At the LDA level, a (100) slab of V-In compound V2In (No. 139) (film 7.9 angstroms in thickness) (remark: doubtful: it includes the strain energy of another functional's geometry) shows a surface energy σ of 2.41 J/m^2.
According to r2SCAN, a neutral He interstitial in KAgRuCl6 (P312) (27-atom cell) has a net magnetic moment of the simulation cell (spin only) of 6 μB and a largest local magnetic moment (spin contribution) of 1.293 μB.
At the r2SCAN+D3(BJ)+SOC level, InGa3P3Sb (No. 25) shows a calculated max. energy gap near EF of 0.328 eV and a calculated E_LUMO − E_HOMO of 0.328 eV.
According to r2SCAN, an iridium atom occupying a rhodium lattice site in Y-Rh-Pd-In compound YRhPdIn (No. 216) (1/8 substitution) has an electronic density of states near the Fermi level (within about 0.4 eV) of 0.577 states/eV per atom.
At the HISS level, neutral interstitial oxygen in Sr-Ir-Ag-Ga compound Sr2Ir3AgGa4 (No. 115) (cell size N_atoms = 30) shows an electronic density of states near the Fermi level (within about 0.4 eV) of 0.334 states/eV per atom.
At the LDA level, the neutral iodine self-interstitial in ZrS2I2 (No. 2) (cell size N_atoms = 30) (remark: doubtful) shows a calculated max. energy gap near EF of 0.467 eV.
According to PET-OMat-S (machine-learned potential), a (101) slab of V-Fe-Al compound V2Fe3Al (No. 123) (film 10.8 angstroms in thickness) has a surface energy σ of 2.85 J/m^2.
At the TM level, a neutral tellurium vacancy (next to 3 Mo) in WMo3S2Te6 (No. 44) (vs. pure elements, 24 atoms/cell) (remark: doubtful: it includes the strain energy of another functional's geometry) shows a defect formation enthalpy ΔHf of 3.23 eV.